First-principles data

SrGaB2O6 [R-3, No. 148], -0.5% biaxial strain in the (0001) plane by hybrid DFT (HSE06) => density of states within about 0.2 eV of the Fermi energy 0.549 states/eV per atom, ΔE vs. the undeformed cell 0.312 meV atom⁻¹, direction-averaged in-plane stress σ_ip (positive for tension) -1.062 GPa
Ga4Te3Se [Pm, No. 6] by PET-OMAD-S+D3(BJ) (machine-learned potential) => volume per atom 27 A^3/atom
KLi2SbSe2S2 [Fmm2, No. 42] by PET-OMat-S (machine-learned potential) => polycrystalline transverse sound velocity 1.852 km s⁻¹, elastic Debye temperature θ_D 205.8 K
WTaAl2 [Cmmm, No. 65] by rev-vdW-DF2 (remark: doubtful: it includes the strain energy of another functional's geometry) => formation energy from the elements 0.0 eV atom⁻¹
Sn2AsSe [R-3m, No. 166], on the lattice of Sn2AsTe by DFT (r2SCAN) (remark: without LO-TO splitting) => highest-frequency Γ mode without LO–TO splitting 131 cm-1
MgIr2Ga [P4/mmm, No. 123], +0.75% biaxial strain in the (100) plane by PET-OMAD-S (machine-learned potential) => ΔE vs. the undeformed cell 1.723 meV atom⁻¹, direction-averaged in-plane stress σ_ip (positive for tension) 2.594 GPa
RuPd2NiGe2 [P-4m2, No. 115] by HISS => B_0 174 GPa
Sr2CuO3 [Immm, No. 71] by hybrid DFT (HSE06) => density of states within about 0.2 eV of the Fermi energy 0.088 states/eV per atom
BaTiN2 [I-42d, No. 122], at 5 GPa by hybrid DFT (HSE06) => theoretical bandgap 2.8 eV
In2NAs [R3m, No. 160] by vdW-DF-C09 => density of states within about 0.2 eV of the Fermi energy 0.184 states/eV per atom, average electron speed at the Fermi level 3.906 10⁵ m/s
CsKAs2O4 [C2, No. 5] by DFT (r2SCAN) (remark: doubtful: two programs disagree under PBEsol) => b-axis lattice constant 9.625 Å
Pb2CdS2Se [Cm, No. 8], +1% biaxial strain in the (001) plane by DFT (r2SCAN) (remark: without LO-TO splitting) => highest-frequency Γ mode without LO–TO splitting 257 cm-1
Sc3CoIn2 [P4/mmm], -1.2% biaxial strain in the (110) plane by BEEF-vdW (remark: doubtful) => density of states within about 0.2 eV of the Fermi energy 0.469 states/eV per atom
Cu2HfP2 [P-3m1, No. 164] by WC => volume per atom 15 A^3/atom
SiGe [Cm, No. 8], at 3 GPa by hybrid DFT (HSE06) => theoretical minimum direct band gap 1.513 eV
Ti3MoNi2 [P4/mmm] by DFT (LDA) (remark: doubtful: it includes the strain energy of another functional's geometry) => formation energy from the elements -0.3 eV atom⁻¹
Ba2Lu2O5 [P4/mmm, No. 123], -3% biaxial strain in the (001) plane by DFT (r2SCAN) => volume per atom 17 A^3/atom
CuAu-ordered CuInSe2 by DFT (r2SCAN) => energy per atom referenced to the I-42d structure 2.94 meV atom⁻¹
BaPdPt2O6 [Cmmm, No. 65] by MACE-MPA-0 (machine-learned potential) => volume per atom 13 A^3/atom
Y2InO [R-3m, No. 166] by DFT (LDA) => density of states within about 0.2 eV of the Fermi energy 0.370 states/eV per atom, average electron speed at the Fermi level 4.831 10⁵ m/s
SnHfSi2O8 [C2/m, No. 12] by DFT-PBEsol => hole eff. mass (directional harmonic avg.) 1.497 mₑ, Voigt–Reuss–Hill shear modulus 132.2 GPa, aggregate Young's modulus Y (VRH) 337.0 GPa, Voigt-Reuss-Hill Poisson ratio ν_VRH 0.275, polycrystalline longitudinal sound velocity 8.004 km s⁻¹
TiPd2O6 [P-31m] by DFT-PBEsol => frequency of the lowest Γ-point optical mode (negative values denote imaginary frequencies) 197.8 cm-1
NaH2I [P2_1/m, No. 11] by HSE06+D3 => volume per atom 24 A^3/atom
CaScZn4 [Pmmm, No. 47] by vdW-DF2 => volume per atom 21 A^3/atom
delafossite PdCoO2, +3.6% shear strain between [11-20] and [0001] by PET-OMat-S (machine-learned potential) => ΔE vs. the undeformed cell 2.338 meV atom⁻¹, τ 1.893 GPa
Ti2ZrMo2 [R-3m, No. 166] by DFT-PBEsol => C33 246.9 GPa, C44 54.67 GPa, direction-averaged Drude plasma frequency 4.337 eV, intraband plasma energy for polarisation parallel to the basal plane 3.795 eV, free-carrier plasma energy in the c direction 5.256 eV, direction-averaged resistivity scaling figure of merit (ρ_0λ) 8.757 10⁻¹⁶ Ω m²
Ba4SrTe5 [R-3m, No. 166], +2.4% uniaxial strain along [0001] by B3PW91 => theoretical minimum direct band gap 3.210 eV
Sc2YAlN4 [P4mm] by hybrid DFT (HSE06) => formation energy from the elements -1.6 eV atom⁻¹
RuCoPbO6 [P312, No. 149], at 8 GPa by DFT-PBEsol (remark: doubtful; without LO-TO splitting) => highest-frequency Γ mode without LO–TO splitting 670 cm-1
Rb6Au2IBr3 [C2] by DFT (LDA) => hole eff. mass (directional harmonic avg.) 2.124 mₑ
CaPo [Fm-3m, No. 225] by DFT (LDA) => volume per atom 32 A^3/atom
KNaHOCl [Pm, No. 6] by MACE-MPA-0 (machine-learned potential) => volume per atom 19 A^3/atom